Formula & Space group & Case & Functional & Remark & Result \\
\hline
Li-Y-Cu compound LiYCu$_4$ & F$\bar{4}$3m, no. 216 & Ag at the Cu position, 1 of 16 replaced & PBEsol & - & average DOS within approximately ±0.4 eV of the Fermi level 0.511 states/eV per atom \\
Ta$_3$CN$_2$ & Cm, no. 8 & - & r2SCAN & - & average DOS within approximately ±0.4 eV of the Fermi level 0.405 states/eV per atom \\
SbNbS4 & P-6m2 & W substituting for Nb, 25% W & r²SCAN+rVV10 & doubtful & average DOS within approximately ±0.4 eV of the Fermi level 0.439 states/eV per atom \\
Hf$_2$ZrSe$_3$Te$_3$ & P3m1, no. 156 & Cl at the Te position (site 1 of 3), 16.7% Cl doping & r²SCAN+D3(BJ) & - & average DOS within approximately ±0.4 eV of the Fermi level 0.242 states/eV per atom \\
WGeSi & I4mm, no. 107 & neutral vacancy on the W sublattice, supercell of 27 atoms & LDA & - & average DOS within approximately ±0.4 eV of the Fermi level 0.200 states/eV per atom \\
Ba-Hg compound BaHg & R$\bar{3}$m, no. 166 & - & LDA & - & average DOS within approximately ±0.4 eV of the Fermi level 0.735 states/eV per atom \\
SnSiGe$_2$ & R3m, no. 160 & In at the Sn position, 1 of 7 replaced & rev-vdW-DF2 & - & average DOS within approximately ±0.4 eV of the Fermi level 0.135 states/eV per atom \\
lithium zinc antimonide & Pmmn, no. 59 & Cd at the Li position, +0.5% biaxial strain in the (100) plane, 1/8 doping & PBE & - & average DOS within approximately ±0.4 eV of the Fermi level 0.150 states/eV per atom \\
Ta-W-Co compound TaWCo$_6$ & P$\bar{6}$m2, no. 187 & - & PBEsol & - & average DOS within approximately ±0.4 eV of the Fermi level 0.963 states/eV per atom; largest atomic spin magnetic moment 0.009 μ_B \\
TiNbAlC (titanium niobium aluminum carbide) & P$\bar{6}$m2, no. 187 & - & LDA & - & average DOS within approximately ±0.4 eV of the Fermi level 0.354 states/eV per atom \\
VMoN$_2$ (vanadium molybdenum nitride) & P$\bar{6}$m2, no. 187 & neutral N self-interstitial, supercell of 32 atoms & LAK & - & average DOS within approximately ±0.4 eV of the Fermi level 0.450 states/eV per atom \\
Nb-Al-In compound Nb$_6$AlIn & Pm$\bar{3}$, no. 200 & - & TPSS & - & average DOS within approximately ±0.4 eV of the Fermi level 1.262 states/eV per atom \\
HfTiZr$_3$N$_5$ (hafnium titanium zirconium nitride) & Imm2, no. 44 & - & LDA & - & average DOS within approximately ±0.4 eV of the Fermi level 0.349 states/eV per atom \\
GaSbTe$_3$ & R3m, no. 160 & Pb at the Ga position, 14.3% Pb doping & rev-vdW-DF2 & - & average DOS within approximately ±0.4 eV of the Fermi level 0.396 states/eV per atom \\
HfZrTiN$_3$ (hafnium zirconium titanium nitride) & P3m1, no. 156 & neutral vacancy on the Zr sublattice, supercell of 24 atoms & revTPSS & - & average DOS within approximately ±0.4 eV of the Fermi level 0.311 states/eV per atom \\
Sn$_2$GeSi & P3m1, no. 156 & neutral vacancy on the Sn sublattice (next to 1 Ge and 3 Sn), supercell of 32 atoms & TPSS & - & average DOS within approximately ±0.4 eV of the Fermi level 0.262 states/eV per atom \\
Ti-W-Ta-Al compound TiWTa$_4$Al$_{18}$ & Cmmm, no. 65 & neutral vacancy on the Al sublattice (next to 8 Al and 4 Ta), supercell of 48 atoms & r2SCAN & - & average DOS within approximately ±0.4 eV of the Fermi level 0.256 states/eV per atom \\
Pd5AuAl9 & P31m & far pair & PBE & - & average DOS within approximately ±0.4 eV of the Fermi level 0.226 states/eV per atom; pair interaction energy (negative = attractive) 0.064 eV \\
MnTiSe$_3$ (manganese titanium selenide) & P1, no. 1 & - & rVV10 & - & average DOS within approximately ±0.4 eV of the Fermi level 0.610 states/eV per atom; largest atomic spin magnetic moment 3.570 μ_B \\
HfZr$_4$N$_5$ (hafnium zirconium nitride) & I4/m, no. 87 & neutral N self-interstitial, supercell of 30 atoms & rev-vdW-DF2 & - & average DOS within approximately ±0.4 eV of the Fermi level 0.274 states/eV per atom \\
Ga$_2$AlPSb$_2$ & P3m1, no. 156 & neutral vacancy on the Sb sublattice (next to 4 Ga), supercell of 24 atoms & PW91 & - & average DOS within approximately ±0.4 eV of the Fermi level 0.162 states/eV per atom \\
W$_2$TiVS$_5$Te$_3$ & Cm, no. 8 & - & LDA & doubtful & average DOS within approximately ±0.4 eV of the Fermi level 0.516 states/eV per atom \\
rutile ruthenium oxide & - & - & revTPSS & - & average DOS within approximately ±0.4 eV of the Fermi level 0.598 states/eV per atom \\
MoHfSe3Te & P3m1, No. 156 & chromium at the molybdenum position, substitution level 1/4 & vdW-DF & doubtful & average DOS within approximately ±0.4 eV of the Fermi level 0.462 states/eV per atom \\